Relaxed structures from a DFT study of interstitial Li at the Si core of the basal 90° Shockley partial in SiC (P63mc)

They can include metastable forms and reference structures, such as a clean host or a free molecule. Learned potentials proposed many of the starting structures, and made any amorphous part.

The defect in the dipole's cell (C448LiSi448, charge +1), relaxed in r2SCAN:
897
Lattice="19.5304 -20.1947 -1.4829 17.7455 20.1947 1.5496 0 0 12.3107" pbc="T T T"
C 7.011 -2.978 -0.085
Si 5.333 -2.253 -0.104
C 19.105 -17.97 -0.036
Si 20.904 -17.346 -0.037
C 20.985 -15.451 -0.012
C 15.69 -15.424 -0.015
Si 17.465 -14.802 -0.01
Si 22.777 -14.828 -0.005
C 17.499 -12.908 0.013
C 22.815 -12.922 0.022
Si 15.737 -12.276 0.014
Si 21.042 -12.289 0.02
Si 26.389 -12.317 0.046
C 10.428 -10.414 0.024
C 15.735 -10.397 0.033
C 21.051 -10.392 0.04
Si 13.962 -9.778 0.033
Si 19.271 -9.762 0.041
Si 24.619 -9.752 0.05
C 8.647 -7.95 0.005
Si 10.419 -7.355 0.038
C 31.814 -5.318 0.028
Si 6.934 -4.851 -0.033
Si 28.182 -4.58 0.038
C 33.739 -2.812 -0.008
C 28.171 -2.601 0.003
Si 31.974 -2.15 -0.022
C 26.399 -10.397 0.052
C 13.939 -7.9 0.052
C 19.248 -7.865 0.061
C 24.615 -7.833 0.066
C 29.974 -7.826 0.053
Si 15.693 -7.259 0.061
Si 21.019 -7.235 0.067
Si 26.4 -7.184 0.068
C 10.41 -5.507 0.062
C 15.641 -5.376 0.086
C 20.965 -5.341 0.089
C 26.384 -5.26 0.083
Si 12.136 -4.818 0.085
Si 17.387 -4.729 0.092
Si 22.733 -4.698 0.098
C 12.082 -2.933 0.133
C 17.272 -2.836 0.117
C 22.619 -2.801 0.125
Si 15.475 -2.219 0.126
Si 20.786 -2.189 0.121
Si 26.23 -2.078 0.143
C 20.572 -0.306 0.14
Si 18.763 0.323 0.131
Si 10.318 -2.407 0.156
C 15.253 -0.334 0.153
Si 13.424 0.279 0.199
Si 24.046 0.373 0.205
C 25.841 -0.221 0.297
C 9.896 -0.573 0.452
C 8.309 -0.557 1.1
C 29.623 -0.194 1.304
C 4.438 -2.875 1.446
Si 7.889 -2.39 1.441
Si 2.715 -2.213 1.449
C 2.932 -0.318 1.409
Si 4.76 0.293 1.363
Si 31.417 0.388 1.425
C 4.939 2.184 1.428
Si 6.779 2.767 1.437
Si 18.248 -17.333 1.505
C 23.658 -15.471 1.53
C 18.329 -15.441 1.526
Si 14.835 -14.775 1.527
Si 20.112 -14.813 1.531
C 14.857 -12.894 1.549
Si 7.766 -7.348 1.538
C 7.779 -5.493 1.521
C 31.001 -2.759 1.529
Si 34.674 -2.185 1.524
Si 29.214 -2.051 1.501
C 34.883 -0.292 1.487
Si 36.688 0.333 1.498
C 31.588 2.275 1.497
Si 33.365 2.883 1.51
Si 28.169 3.025 1.526
C 6.821 4.676 1.494
C 28.179 4.87 1.54
Si 29.95 5.454 1.538
Si 10.431 10.436 1.544
C 15.8 12.309 1.53
C 21.099 12.284 1.533
Si 17.585 12.932 1.527
Si 22.871 12.889 1.534
Si 12.244 12.972 1.529
C 17.645 14.824 1.505
C 22.908 14.764 1.51
Si 14.103 15.484 1.503
Si 19.436 15.452 1.5
C 19.556 17.349 1.468
Si 17.813 17.996 1.468
C 20.151 -12.914 1.554
C 25.488 -12.946 1.577
Si 13.092 -12.27 1.55
Si 18.383 -12.284 1.555
Si 23.712 -12.298 1.567
C 13.087 -10.405 1.568
C 18.387 -10.395 1.575
C 23.725 -10.391 1.584
Si 11.312 -9.804 1.566
Si 16.612 -9.765 1.576
Si 21.941 -9.758 1.583
Si 27.292 -9.751 1.595
C 11.3 -7.944 1.577
C 16.586 -7.875 1.596
C 21.927 -7.852 1.602
C 27.297 -7.821 1.602
Si 13.051 -7.297 1.593
Si 18.349 -7.245 1.603
Si 23.705 -7.215 1.607
Si 29.081 -7.174 1.59
C 13.016 -5.424 1.62
C 18.292 -5.356 1.626
C 23.664 -5.312 1.628
C 29.093 -5.236 1.578
Si 9.541 -4.916 1.602
Si 14.748 -4.752 1.63
Si 20.048 -4.717 1.632
Si 25.444 -4.651 1.632
Si 30.928 -4.661 1.563
C 10.51 2.086 1.648
C 21.248 2.229 1.646
C 26.432 2.39 1.637
Si 12.302 2.769 1.648
Si 17.697 2.838 1.641
Si 22.984 2.881 1.645
C 12.237 4.672 1.604
C 17.614 4.726 1.611
C 22.921 4.762 1.61
Si 8.627 5.286 1.561
Si 14.02 5.332 1.604
Si 19.377 5.367 1.607
Si 24.663 5.435 1.595
C 8.636 7.219 1.555
C 13.992 7.239 1.579
C 19.339 7.258 1.583
C 24.643 7.303 1.577
C 29.954 7.321 1.559
Si 12.204 7.863 1.57
Si 17.558 7.88 1.578
Si 22.868 7.898 1.579
Si 28.18 7.925 1.562
C 12.207 9.778 1.551
C 17.551 9.771 1.557
C 22.856 9.768 1.562
Si 15.777 10.407 1.551
Si 21.088 10.399 1.556
Si 26.397 10.383 1.566
C 9.556 -3.086 1.667
C 14.648 -2.86 1.662
C 19.931 -2.823 1.655
C 25.35 -2.748 1.67
Si 12.864 -2.26 1.682
Si 18.119 -2.202 1.656
Si 23.484 -2.159 1.669
C 17.917 -0.317 1.67
C 23.216 -0.28 1.721
Si 16.101 0.309 1.683
Si 21.413 0.34 1.682
C 15.937 2.202 1.651
C 12.576 -0.377 1.764
Si 10.703 0.186 1.892
Si 26.627 0.547 1.881
Si 7.492 0.207 2.747
Si 28.838 0.551 2.807
C 5.62 -0.359 2.874
C 19.105 -17.97 3.041
Si 20.904 -17.346 3.041
Si 6.934 -4.851 3.045
C 7.011 -2.978 2.993
Si 5.333 -2.253 2.973
C 32.24 -0.263 2.976
Si 2.076 0.321 2.957
Si 34.041 0.35 3.02
C 7.686 2.106 2.967
C 2.243 2.213 2.98
C 34.208 2.239 3.047
C 29.011 2.396 3.042
Si 4.057 2.826 2.975
Si 30.772 2.946 3.044
Si 5.931 5.331 3.034
C 14.977 14.841 3.045
C 20.289 14.808 3.044
Si 22.07 15.423 3.04
Si 16.781 15.465 3.04
C 16.897 17.363 3.013
C 20.985 -15.451 3.066
C 15.69 -15.424 3.062
Si 17.465 -14.801 3.068
Si 22.777 -14.828 3.073
C 17.499 -12.908 3.09
C 22.815 -12.922 3.1
Si 15.737 -12.275 3.091
Si 21.041 -12.289 3.098
Si 26.389 -12.317 3.123
C 10.428 -10.413 3.101
C 15.735 -10.396 3.11
C 21.051 -10.392 3.117
C 26.399 -10.397 3.13
Si 13.962 -9.777 3.11
Si 19.271 -9.762 3.118
Si 24.619 -9.752 3.127
C 8.647 -7.95 3.083
C 13.939 -7.9 3.129
C 19.248 -7.865 3.138
C 24.615 -7.833 3.142
C 29.974 -7.826 3.129
Si 10.419 -7.355 3.115
Si 15.693 -7.259 3.138
Si 21.019 -7.235 3.144
Si 26.399 -7.183 3.144
C 10.41 -5.507 3.139
C 31.814 -5.317 3.104
Si 28.181 -4.579 3.114
C 33.738 -2.812 3.069
C 28.17 -2.601 3.079
Si 31.973 -2.15 3.053
Si 9.544 2.692 3.139
C 9.528 4.627 3.118
C 14.935 4.71 3.149
C 25.546 4.834 3.135
C 30.813 4.817 3.072
Si 11.32 5.296 3.133
Si 16.708 5.354 3.145
Si 22.028 5.386 3.144
Si 27.302 5.471 3.09
C 11.311 7.22 3.111
C 16.671 7.252 3.121
C 21.995 7.269 3.121
C 27.295 7.329 3.099
Si 9.531 7.864 3.095
Si 14.884 7.873 3.115
Si 20.218 7.886 3.118
Si 25.52 7.917 3.112
C 9.537 9.788 3.083
C 14.883 9.772 3.093
C 20.207 9.768 3.098
C 25.511 9.775 3.105
Si 13.106 10.415 3.087
Si 18.438 10.404 3.092
Si 23.737 10.389 3.098
C 13.127 12.328 3.07
C 18.458 12.3 3.069
C 23.739 12.26 3.079
Si 14.922 12.944 3.065
Si 20.234 12.919 3.068
C 15.641 -5.376 3.163
C 20.965 -5.341 3.166
C 26.384 -5.259 3.158
Si 12.136 -4.818 3.163
Si 17.387 -4.729 3.168
Si 22.733 -4.698 3.171
C 12.082 -2.933 3.211
C 17.272 -2.836 3.192
C 22.618 -2.801 3.202
Si 10.318 -2.407 3.234
Si 15.475 -2.219 3.202
Si 20.786 -2.189 3.196
Si 26.229 -2.077 3.203
C 15.253 -0.334 3.231
C 20.572 -0.306 3.215
Si 18.763 0.323 3.206
C 13.245 2.171 3.2
C 18.604 2.215 3.183
C 23.867 2.261 3.19
Si 15.017 2.819 3.184
Si 20.353 2.854 3.178
Si 25.57 2.976 3.172
C 20.275 4.738 3.151
Si 13.424 0.279 3.276
Si 24.045 0.373 3.265
C 25.839 -0.221 3.374
C 9.896 -0.573 3.53
C 8.309 -0.557 4.178
C 29.627 -0.194 4.38
Si 4.76 0.293 4.441
C 4.438 -2.875 4.524
Si 7.889 -2.39 4.519
Si 2.715 -2.213 4.527
C 2.932 -0.318 4.487
Si 31.42 0.388 4.501
C 4.939 2.184 4.506
Si 6.779 2.767 4.515
C 19.556 17.349 4.546
Si 17.813 17.996 4.546
C 18.009 19.891 4.519
Si 18.249 -17.332 4.582
C 23.658 -15.471 4.608
C 18.33 -15.441 4.603
Si 14.837 -14.775 4.604
Si 20.112 -14.813 4.608
C 14.857 -12.893 4.627
C 20.151 -12.914 4.632
Si 13.093 -12.268 4.628
Si 18.383 -12.284 4.633
Si 23.712 -12.298 4.645
C 13.087 -10.404 4.645
Si 11.313 -9.804 4.643
Si 7.766 -7.348 4.615
C 7.779 -5.493 4.598
Si 30.929 -4.662 4.64
C 31.002 -2.76 4.606
Si 34.673 -2.185 4.601
Si 29.22 -2.051 4.571
C 34.883 -0.292 4.564
Si 36.688 0.333 4.576
C 31.589 2.275 4.575
Si 33.365 2.883 4.588
Si 28.172 3.028 4.601
C 6.821 4.676 4.571
C 28.18 4.872 4.618
Si 8.627 5.286 4.639
Si 29.951 5.455 4.616
C 8.636 7.219 4.633
C 29.954 7.322 4.636
Si 12.204 7.863 4.647
Si 28.181 7.926 4.639
C 12.207 9.778 4.628
C 17.551 9.771 4.634
C 22.856 9.768 4.64
Si 10.431 10.436 4.621
Si 15.777 10.407 4.628
Si 21.088 10.399 4.633
Si 26.397 10.383 4.643
C 15.801 12.309 4.607
C 21.099 12.284 4.611
Si 17.585 12.932 4.604
Si 22.871 12.889 4.612
Si 12.244 12.973 4.606
C 17.645 14.824 4.582
C 22.908 14.765 4.588
Si 14.102 15.484 4.58
Si 19.436 15.452 4.577
C 25.488 -12.946 4.655
C 18.387 -10.395 4.652
C 23.725 -10.39 4.661
Si 16.612 -9.765 4.653
Si 21.941 -9.759 4.661
Si 27.292 -9.751 4.672
C 11.3 -7.944 4.654
C 16.585 -7.876 4.674
C 21.926 -7.853 4.68
C 27.296 -7.82 4.679
Si 13.052 -7.297 4.67
Si 18.348 -7.246 4.68
Si 23.705 -7.218 4.683
Si 29.082 -7.176 4.667
C 13.017 -5.424 4.697
C 18.29 -5.358 4.703
C 23.663 -5.315 4.703
C 29.094 -5.238 4.654
Si 9.541 -4.916 4.68
Si 14.748 -4.752 4.707
Si 20.045 -4.72 4.707
Si 25.444 -4.656 4.705
C 9.556 -3.086 4.744
C 14.649 -2.859 4.739
C 19.923 -2.825 4.728
C 25.35 -2.75 4.74
Si 18.114 -2.203 4.731
Si 23.483 -2.162 4.741
C 17.918 -0.317 4.748
C 10.51 2.086 4.726
C 15.937 2.202 4.728
C 21.248 2.229 4.723
C 26.433 2.394 4.714
Si 12.302 2.769 4.725
Si 17.698 2.838 4.718
Si 22.981 2.888 4.715
C 12.237 4.672 4.682
C 17.614 4.726 4.689
C 22.921 4.765 4.687
Si 14.02 5.332 4.681
Si 19.377 5.367 4.685
Si 24.663 5.438 4.671
C 13.992 7.239 4.656
C 19.339 7.258 4.661
C 24.643 7.304 4.654
Si 17.558 7.88 4.656
Si 22.868 7.898 4.656
Si 12.864 -2.26 4.759
C 12.576 -0.377 4.842
C 23.212 -0.282 4.788
Si 16.101 0.309 4.761
Si 21.407 0.34 4.754
Si 26.639 0.554 4.937
Si 10.703 0.186 4.97
Si 7.492 0.207 5.825
Si 28.846 0.554 5.882
C 5.62 -0.359 5.952
Si 2.076 0.321 6.035
C 7.686 2.106 6.045
C 19.105 -17.97 6.119
Si 20.904 -17.346 6.119
C 20.985 -15.451 6.143
C 15.691 -15.424 6.14
Si 17.465 -14.801 6.145
Si 6.934 -4.851 6.122
C 7.011 -2.978 6.071
C 33.738 -2.812 6.147
Si 5.333 -2.253 6.051
Si 31.974 -2.15 6.131
C 32.242 -0.263 6.053
Si 34.043 0.35 6.098
C 2.242 2.213 6.058
C 34.208 2.239 6.124
C 29.012 2.399 6.12
Si 4.057 2.826 6.053
Si 30.775 2.947 6.121
C 30.814 4.819 6.149
Si 5.931 5.331 6.111
C 13.127 12.328 6.147
C 18.458 12.299 6.147
Si 14.922 12.944 6.143
Si 20.234 12.919 6.145
C 14.977 14.841 6.122
C 20.289 14.808 6.121
Si 22.07 15.423 6.118
Si 16.781 15.465 6.117
C 16.897 17.363 6.091
Si 22.777 -14.828 6.151
C 17.499 -12.908 6.168
C 22.815 -12.922 6.177
Si 15.737 -12.275 6.169
Si 21.041 -12.289 6.176
Si 26.389 -12.317 6.201
C 10.428 -10.413 6.179
C 15.735 -10.396 6.188
C 21.051 -10.392 6.195
C 26.399 -10.397 6.207
Si 13.962 -9.777 6.188
Si 19.27 -9.764 6.196
Si 24.619 -9.752 6.205
C 8.647 -7.95 6.16
C 13.939 -7.9 6.207
C 19.246 -7.867 6.216
C 24.615 -7.832 6.22
C 29.974 -7.826 6.207
Si 10.419 -7.355 6.193
Si 15.693 -7.259 6.216
Si 21.016 -7.24 6.221
Si 26.399 -7.185 6.221
C 10.411 -5.507 6.217
C 15.641 -5.376 6.241
C 20.959 -5.348 6.242
C 26.383 -5.258 6.236
C 31.814 -5.317 6.182
Si 12.136 -4.818 6.24
Si 17.386 -4.73 6.246
Si 22.725 -4.717 6.241
Si 28.186 -4.588 6.191
C 28.179 -2.607 6.155
Si 26.265 -2.104 6.249
Si 9.544 2.692 6.217
Si 25.574 2.984 6.247
C 9.528 4.627 6.196
C 14.935 4.71 6.227
C 20.276 4.737 6.229
C 25.546 4.838 6.212
Si 11.32 5.296 6.211
Si 16.708 5.354 6.223
Si 22.028 5.387 6.222
Si 27.303 5.475 6.167
C 11.311 7.22 6.188
C 16.671 7.252 6.198
C 21.996 7.269 6.199
C 27.295 7.331 6.177
Si 9.531 7.864 6.172
Si 14.884 7.873 6.192
Si 20.218 7.886 6.196
Si 25.52 7.918 6.189
C 9.537 9.788 6.161
C 14.883 9.772 6.171
C 20.207 9.768 6.176
C 25.51 9.776 6.183
Si 13.106 10.415 6.164
Si 18.438 10.404 6.17
Si 23.737 10.389 6.176
C 23.738 12.261 6.156
C 12.082 -2.933 6.288
C 17.273 -2.836 6.27
C 22.59 -2.821 6.258
Si 10.319 -2.406 6.312
Si 15.475 -2.219 6.281
Si 20.765 -2.192 6.266
C 15.253 -0.334 6.308
C 20.576 -0.307 6.293
Si 18.762 0.323 6.285
Si 24.023 0.406 6.305
C 13.245 2.171 6.277
C 18.605 2.214 6.261
C 23.866 2.274 6.266
Si 15.017 2.819 6.262
Si 20.353 2.853 6.256
C 25.867 -0.2 6.434
Si 13.424 0.279 6.354
C 9.896 -0.573 6.607
C 8.309 -0.557 7.256
C 29.628 -0.195 7.459
Si 4.76 0.293 7.519
C 4.438 -2.875 7.602
Si 7.889 -2.39 7.597
Si 2.714 -2.213 7.604
C 2.932 -0.318 7.565
C 34.882 -0.291 7.642
Si 31.424 0.388 7.578
C 4.939 2.184 7.583
Si 6.779 2.767 7.593
C 6.821 4.676 7.649
C 19.556 17.349 7.623
Si 17.813 17.996 7.624
C 18.009 19.891 7.597
Si 18.249 -17.332 7.66
C 23.658 -15.471 7.686
C 18.33 -15.441 7.681
Si 14.838 -14.773 7.683
Si 20.112 -14.813 7.686
C 14.858 -12.892 7.704
C 20.151 -12.914 7.71
C 25.488 -12.946 7.732
Si 13.093 -12.268 7.706
Si 18.383 -12.284 7.711
Si 23.712 -12.298 7.722
C 13.087 -10.404 7.723
C 18.387 -10.396 7.731
C 23.725 -10.39 7.739
Si 11.313 -9.804 7.721
Si 16.611 -9.766 7.732
Si 21.941 -9.759 7.739
Si 27.292 -9.751 7.75
C 11.3 -7.944 7.732
Si 7.766 -7.348 7.693
Si 13.052 -7.297 7.748
Si 29.082 -7.178 7.745
C 7.779 -5.493 7.676
C 29.095 -5.239 7.732
Si 30.93 -4.663 7.718
C 31.001 -2.76 7.685
Si 34.674 -2.185 7.679
Si 29.221 -2.052 7.655
Si 36.688 0.333 7.654
C 31.591 2.276 7.652
Si 33.367 2.884 7.665
Si 28.183 3.042 7.68
C 28.184 4.881 7.696
Si 8.627 5.286 7.716
Si 29.955 5.46 7.693
C 8.636 7.219 7.71
C 13.992 7.239 7.734
C 19.339 7.258 7.738
C 24.643 7.304 7.732
C 29.956 7.325 7.714
Si 12.204 7.863 7.725
Si 17.558 7.88 7.734
Si 22.868 7.899 7.734
Si 28.181 7.927 7.718
C 12.207 9.778 7.706
C 17.551 9.771 7.712
C 22.856 9.768 7.718
Si 10.431 10.436 7.699
Si 15.777 10.407 7.706
Si 21.088 10.399 7.711
Si 26.397 10.384 7.721
C 15.8 12.309 7.685
C 21.099 12.284 7.689
Si 17.585 12.932 7.682
Si 22.871 12.889 7.69
Si 12.244 12.972 7.683
C 17.645 14.824 7.66
C 22.908 14.765 7.666
Si 14.103 15.484 7.657
Si 19.436 15.452 7.655
C 16.585 -7.876 7.752
C 21.926 -7.853 7.757
C 27.296 -7.82 7.757
Si 18.347 -7.247 7.758
Si 23.704 -7.218 7.762
C 13.017 -5.424 7.775
C 18.29 -5.358 7.781
C 23.66 -5.309 7.783
Si 9.541 -4.916 7.757
Si 14.748 -4.752 7.785
Si 20.046 -4.722 7.787
Si 25.446 -4.662 7.785
C 9.556 -3.086 7.822
C 14.649 -2.86 7.817
C 19.927 -2.825 7.811
C 25.355 -2.757 7.825
Si 12.864 -2.26 7.837
Si 18.115 -2.203 7.811
Si 23.375 -2.242 7.819
C 17.918 -0.318 7.826
Si 16.101 0.309 7.838
Si 21.41 0.338 7.836
C 10.51 2.086 7.804
C 15.937 2.202 7.806
C 21.251 2.226 7.801
C 26.439 2.422 7.793
Si 12.303 2.769 7.803
Si 17.698 2.838 7.796
Si 22.98 2.889 7.8
C 12.237 4.672 7.76
C 17.615 4.726 7.767
C 22.921 4.765 7.766
Si 14.02 5.332 7.759
Si 19.377 5.367 7.762
Si 24.663 5.439 7.751
Li 25.071 -0.889 7.933
C 12.576 -0.377 7.92
C 23.229 -0.295 7.874
Si 10.703 0.186 8.047
Si 26.71 0.618 8.047
Si 7.492 0.207 8.902
C 5.62 -0.359 9.029
Si 28.876 0.563 8.971
C 7.011 -2.978 9.148
Si 5.333 -2.253 9.128
C 32.241 -0.263 9.132
Si 2.076 0.321 9.112
C 7.686 2.106 9.122
C 2.242 2.213 9.136
Si 4.057 2.826 9.13
C 19.105 -17.97 9.197
Si 20.904 -17.346 9.196
C 20.985 -15.451 9.221
C 15.691 -15.424 9.218
Si 17.465 -14.801 9.224
Si 22.777 -14.828 9.228
C 17.499 -12.908 9.246
Si 15.737 -12.275 9.247
C 8.647 -7.95 9.238
Si 6.934 -4.851 9.2
C 33.738 -2.812 9.224
C 28.185 -2.612 9.241
Si 31.974 -2.15 9.21
Si 34.042 0.35 9.176
C 34.208 2.24 9.202
C 29.019 2.406 9.198
Si 30.78 2.952 9.2
C 30.816 4.822 9.227
Si 5.931 5.331 9.189
Si 27.303 5.475 9.247
C 9.537 9.788 9.239
C 14.882 9.772 9.248
Si 13.106 10.415 9.242
Si 18.438 10.404 9.247
C 13.127 12.328 9.225
C 18.458 12.3 9.225
C 23.738 12.261 9.234
Si 14.922 12.944 9.221
Si 20.234 12.919 9.223
C 14.977 14.841 9.2
C 20.289 14.808 9.199
Si 22.07 15.423 9.196
Si 16.781 15.465 9.195
C 16.897 17.363 9.168
C 22.815 -12.922 9.255
Si 21.041 -12.289 9.253
Si 26.389 -12.317 9.279
C 10.428 -10.413 9.257
C 15.735 -10.396 9.266
C 21.051 -10.392 9.273
C 26.399 -10.397 9.285
Si 13.962 -9.778 9.266
Si 19.27 -9.764 9.274
Si 24.619 -9.752 9.282
C 13.939 -7.9 9.285
C 19.246 -7.867 9.294
C 24.615 -7.832 9.298
C 29.974 -7.826 9.285
Si 10.419 -7.355 9.271
Si 15.693 -7.259 9.294
Si 21.016 -7.24 9.3
Si 26.399 -7.186 9.3
C 10.411 -5.507 9.295
C 15.641 -5.376 9.319
C 20.96 -5.348 9.322
C 26.384 -5.257 9.315
C 31.814 -5.318 9.26
Si 12.136 -4.818 9.318
Si 17.386 -4.73 9.325
Si 22.725 -4.716 9.337
Si 28.189 -4.592 9.272
C 17.273 -2.836 9.349
C 18.605 2.214 9.339
C 23.865 2.276 9.348
Si 9.544 2.692 9.294
Si 15.017 2.819 9.339
Si 20.353 2.853 9.336
Si 25.573 2.988 9.335
C 9.528 4.627 9.274
C 14.935 4.71 9.304
C 20.276 4.737 9.306
C 25.545 4.84 9.292
Si 11.32 5.296 9.289
Si 16.708 5.354 9.3
Si 22.028 5.387 9.301
C 11.311 7.22 9.266
C 16.671 7.252 9.276
C 21.996 7.269 9.277
C 27.295 7.331 9.255
Si 9.531 7.864 9.25
Si 14.884 7.873 9.27
Si 20.218 7.886 9.274
Si 25.52 7.918 9.268
C 20.207 9.768 9.253
C 25.51 9.776 9.261
Si 23.737 10.389 9.254
C 12.082 -2.933 9.366
C 22.592 -2.82 9.377
Si 10.319 -2.407 9.389
Si 15.475 -2.219 9.359
Si 20.766 -2.192 9.36
Si 26.285 -2.127 9.415
C 15.253 -0.334 9.386
C 20.578 -0.307 9.372
Si 13.424 0.279 9.432
Si 18.763 0.324 9.362
C 13.245 2.171 9.355
C 25.861 -0.212 9.524
Si 24.019 0.415 9.476
C 9.896 -0.573 9.685
C 8.309 -0.557 10.333
C 29.629 -0.194 10.541
C 2.932 -0.318 10.643
Si 4.76 0.293 10.596
Si 18.249 -17.333 10.738
C 4.438 -2.875 10.679
Si 7.889 -2.39 10.674
Si 2.714 -2.213 10.682
Si 29.224 -2.053 10.742
C 34.882 -0.291 10.72
Si 36.688 0.333 10.731
Si 31.424 0.389 10.66
C 4.939 2.184 10.661
C 31.591 2.276 10.731
Si 6.779 2.767 10.67
Si 33.367 2.884 10.744
C 6.821 4.676 10.727
C 17.645 14.824 10.738
C 22.908 14.765 10.743
Si 14.103 15.484 10.735
Si 19.436 15.452 10.733
C 19.556 17.349 10.701
Si 17.813 17.996 10.701
C 18.008 19.892 10.675
C 23.658 -15.471 10.763
C 18.33 -15.441 10.759
Si 14.836 -14.775 10.76
Si 20.112 -14.813 10.764
C 14.857 -12.894 10.782
C 20.151 -12.914 10.788
C 25.488 -12.946 10.81
Si 13.092 -12.269 10.784
Si 18.383 -12.284 10.789
Si 23.712 -12.298 10.8
C 13.087 -10.405 10.801
C 18.387 -10.395 10.809
C 23.725 -10.39 10.817
Si 11.312 -9.804 10.799
Si 16.612 -9.766 10.809
Si 21.941 -9.759 10.817
Si 27.292 -9.751 10.828
C 11.3 -7.944 10.81
C 16.585 -7.876 10.83
C 21.926 -7.853 10.835
C 27.296 -7.82 10.835
Si 7.766 -7.348 10.771
Si 13.052 -7.297 10.826
Si 18.348 -7.246 10.836
Si 23.705 -7.219 10.842
Si 29.082 -7.177 10.824
C 7.779 -5.493 10.754
C 29.095 -5.24 10.812
Si 9.541 -4.916 10.835
Si 30.93 -4.663 10.797
C 31.004 -2.76 10.764
Si 34.674 -2.185 10.757
Si 28.172 3.028 10.76
C 12.237 4.672 10.837
C 17.614 4.726 10.844
C 22.92 4.766 10.845
C 28.18 4.872 10.774
Si 8.627 5.286 10.794
Si 14.02 5.332 10.837
Si 19.377 5.367 10.84
Si 24.663 5.439 10.831
Si 29.952 5.455 10.772
C 8.636 7.219 10.788
C 13.992 7.239 10.812
C 19.339 7.258 10.816
C 24.642 7.305 10.811
C 29.954 7.322 10.792
Si 12.204 7.863 10.803
Si 17.558 7.88 10.811
Si 22.868 7.899 10.813
Si 28.181 7.926 10.796
C 12.207 9.778 10.784
C 17.551 9.771 10.79
C 22.856 9.768 10.795
Si 10.431 10.435 10.777
Si 15.777 10.407 10.784
Si 21.088 10.399 10.789
Si 26.397 10.383 10.799
C 15.8 12.309 10.763
C 21.099 12.284 10.766
Si 17.585 12.932 10.76
Si 22.871 12.889 10.768
Si 12.244 12.972 10.761
C 13.017 -5.424 10.853
C 18.29 -5.357 10.859
C 23.664 -5.316 10.864
Si 14.748 -4.752 10.863
Si 20.046 -4.72 10.867
Si 25.444 -4.659 10.87
C 9.556 -3.086 10.899
C 14.649 -2.86 10.895
C 19.923 -2.825 10.894
C 25.353 -2.753 10.912
Si 12.864 -2.26 10.915
Si 18.115 -2.203 10.892
Si 23.484 -2.162 10.905
C 17.918 -0.317 10.903
Si 16.102 0.309 10.916
Si 21.407 0.341 10.921
C 10.51 2.086 10.881
C 15.937 2.202 10.883
C 21.248 2.23 10.88
C 26.433 2.39 10.869
Si 12.302 2.769 10.881
Si 17.698 2.838 10.874
Si 22.98 2.89 10.887
C 12.576 -0.377 10.997
C 23.213 -0.281 10.966
Si 10.703 0.186 11.125
Si 26.632 0.55 11.123
Si 7.492 0.207 11.98
Si 28.841 0.552 12.043
C 5.62 -0.359 12.107
C 32.241 -0.263 12.211
Si 2.076 0.321 12.19
C 7.686 2.106 12.2
C 2.242 2.213 12.213
Si 4.057 2.826 12.208
C 16.897 17.363 12.246
Si 34.042 0.35 12.255
C 34.208 2.24 12.28
C 29.011 2.396 12.275
Si 30.773 2.946 12.278
C 30.813 4.817 12.305
Si 5.931 5.331 12.267
Si 27.302 5.471 12.324
C 11.311 7.22 12.344
C 27.295 7.329 12.333
Si 9.531 7.864 12.328
Si 14.884 7.873 12.348
Si 25.52 7.917 12.346
C 9.537 9.788 12.316
C 14.882 9.772 12.326
C 20.207 9.768 12.331
C 25.511 9.775 12.339
Si 13.106 10.415 12.32
Si 18.438 10.404 12.325
Si 23.737 10.389 12.331
C 13.127 12.328 12.303
C 18.458 12.3 12.302
C 23.739 12.26 12.312
Si 14.922 12.944 12.298
Si 20.234 12.919 12.301
C 14.977 14.841 12.278
C 20.289 14.808 12.277
Si 22.07 15.423 12.273
Si 16.781 15.465 12.273
C 13.245 2.171 12.432
C 18.604 2.215 12.417
C 23.868 2.261 12.423
Si 9.544 2.692 12.372
Si 15.017 2.819 12.417
Si 20.352 2.854 12.415
Si 25.571 2.975 12.409
C 9.528 4.627 12.351
C 14.935 4.71 12.382
C 20.275 4.738 12.384
C 25.546 4.833 12.368
Si 11.32 5.296 12.366
Si 16.708 5.354 12.378
Si 22.028 5.387 12.38
C 16.671 7.252 12.354
C 21.995 7.27 12.355
Si 20.218 7.886 12.352
C 18.009 19.891 13.752
